{"compound": "BaAuGe", "space_group": "P63/mmc, #194", "method": "r2SCAN", "formation energy [eV per atom]": -0.72}
{"compound": "RhCuAl2", "space_group": "P4/mmm, #123", "method": "PBEsol", "resistivity at 300 K of a square wire 8 nm wide [μΩ cm]": 18.5}
{"compound": "cubic perovskite RbMgF3", "space_group": "Pm-3m", "method": "r2SCAN", "static dielectric constant": 5.8}
{"compound": "LiCaFeAs2", "space_group": "P21/c, #14", "method": "r2SCAN", "density-of-states mass of the electrons [mₑ]": 1.19, "electron mass in the lightest direction [mₑ]": 0.84, "electron mass in the heaviest direction [mₑ]": 2.30, "electrons' distance to the next band at their edge [eV]": 0.09, "density-of-states mass of the holes [mₑ]": 0.82, "hole mass in the lightest direction [mₑ]": 0.39}
{"compound": "KAuS2", "space_group": "C2/m", "method": "r2SCAN+rVV10 with independent particles and HSE06's gap, at long wavelengths", "long-wave birefringence by independent particles": 1.033, "long-wave refractive index by independent particles": 2.40}
{"compound": "WO3", "space_group": "R3c, #161", "method": "r2SCAN+U, at 0 K, by one route", "spontaneous polarisation [μC/cm²]": 67.7}
{"compound": "NiSi4", "space_group": "R-3m", "method": "r2SCAN", "density [g/cm³]": 3.41, "energy above competing phases [meV/atom]": 50, "cohesive energy [eV/atom]": 4.83, "states at Fermi level [per eV per atom]": 0.20}
{"compound": "K2Rh3S6", "space_group": "P-31m", "method": "r2SCAN", "density [g/cm³]": 4.02, "energy above competing phases [meV/atom]": 22}
{"compound": "AcTeSe", "space_group": "P4bm, #100", "method": "r2SCAN+rVV10", "width of the clear window above the lowest plasmon [eV]": 0.00, "width of the hyperbolic range of photon energy [eV]": 1.12, "chroma C*": 38, "lightness L*": 67, "redness a*": 14, "yellowness b*": 35}
{"compound": "Ti2CrFe", "space_group": "Fm-3m, #225", "method": "r2SCAN", "formation energy [eV per atom]": -0.04}
{"compound": "Mn2ZnAs2", "space_group": "P2/m, #10", "method": "r2SCAN", "density-of-states mass of the electrons [mₑ]": 1.26, "electron mass in the lightest direction [mₑ]": 0.25, "electron mass in the heaviest direction [mₑ]": 28.92, "electrons' distance to the next band at their edge [eV]": 0.04, "density-of-states mass of the holes [mₑ]": 1.12, "hole mass in the lightest direction [mₑ]": 0.20}
{"compound": "CdAs2O6", "space_group": "P-31m", "method": "HSE06", "computed least direct gap [eV]": 4.64}
{"compound": "WNiIr2", "space_group": "Cmcm, #63", "system": "element: Ni", "method": "PBEsol, harmonic", "lowest optical phonon at Γ (negative if imaginary) by PBEsol [cm⁻¹]": 91, "highest phonon at Γ without the LO shift by PBEsol [cm⁻¹]": 230, "lowest phonon among the waves that double the cell (negative if imaginary) by PBEsol [cm⁻¹]": 68, "most imaginary phonon (negative, or 0 if there is none) by PBEsol [cm⁻¹]": 0, "top of the phonon spectrum by PBEsol [cm⁻¹]": 250, "mean phonon frequency by PBEsol [cm⁻¹]": 160}
{"compound": "Y2PI2", "space_group": "P-3m1, #164", "method": "PBEsol", "resistivity at 300 K of a square wire 8 nm wide [μΩ cm]": 36.4}
{"compound": "CoNiBe3", "space_group": "I4mm", "method": "r2SCAN", "volume [Å³ per atom]": 8.4}
{"compound": "KZr3AsS4", "space_group": "Pmma", "system": "wavelength: 633, thickness: 10", "method": "r2SCAN+rVV10", "least plasma energy over polarisations [eV]": 0.07, "ratio of the second-greatest to the greatest of the three principal plasma energies": 0.96, "reflectance at 633 nm [%]": 20, "plasmonic quality −ε1/ε2 at 633 nm": 0.00, "lightness L*": 55, "redness a*": -4}
{"compound": "BAsF6", "space_group": "R-3, #148", "method": "r2SCAN", "formation energy [eV per atom]": -2.08}
{"compound": "Nb4WRe2Ru", "space_group": "I4/mmm, #139", "method": "r2SCAN", "magnetic moment [μB per atom]": 0.00}
{"compound": "K4NbSe4F", "space_group": "P-43m, #215", "method": "r2SCAN with independent particles and HSE06's gap", "electronic permittivity by independent particles": 4.03, "Abbe number": 7.0, "spread of the onset of absorption between polarisations [eV]": 0.00, "limiting solar efficiency of a film 500 nm thick [%]": 2.6, "absorption coefficient at 589 nm [per μm]": 0.00}
{"compound": "Mn4Si7", "space_group": "P-4c2", "method": "r2SCAN", "remark": "the magnetic order is undecided", "largest atomic moment [μB]": 0.67, "magnetisation [T]": 0.00}
{"compound": "Ag2TaVO6", "space_group": "P21, #4", "method": "a learned potential, harmonic, on a structure that the potential relaxed and DFT didn't", "lowest optical phonon at Γ (negative if imaginary) by a learned potential [cm⁻¹]": 38, "highest phonon at Γ without the LO shift by a learned potential [cm⁻¹]": 908, "lowest phonon among the waves that double the cell (negative if imaginary) by a learned potential [cm⁻¹]": 48, "most imaginary phonon (negative, or 0 if there is none) by a learned potential [cm⁻¹]": 0, "top of the phonon spectrum by a learned potential [cm⁻¹]": 908, "mean phonon frequency by a learned potential [cm⁻¹]": 323}
{"compound": "Li2NiFeO4", "space_group": "P2/m, #10", "method": "r2SCAN+U", "formation energy [eV per atom]": -1.69}
{"compound": "BaICl", "space_group": "P-62m, #189", "system": "temperature: 300", "method": "Boltzmann equation in PET-MAD, on a structure that the potential relaxed and DFT didn't", "mean lattice thermal conductivity at 300 K by the Boltzmann equation in a learned potential [W/(m K)]": 0.87, "lattice thermal conductivity in its best direction at 300 K by the Boltzmann equation in a learned potential [W/(m K)]": 0.90, "lattice thermal conductivity in its worst direction at 300 K by the Boltzmann equation in a learned potential [W/(m K)]": 0.85, "ratio of the best direction's lattice thermal conductivity to the worst's at 300 K by the Boltzmann equation in a learned potential": 1.07, "mean lattice thermal conductivity with one isotope of each element at 300 K by the Boltzmann equation in a learned potential [W/(m K)]": 0.87, "mean width of the phonons, as a share of their frequency, at 300 K by the Boltzmann equation in a learned potential [%]": 4.3}
{"compound": "BaYZn3GaO7", "space_group": "P63mc", "method": "r2SCAN+rVV10", "density [g/cm³]": 5.66, "energy above competing phases [meV/atom]": -15, "cohesive energy [eV/atom]": 5.11}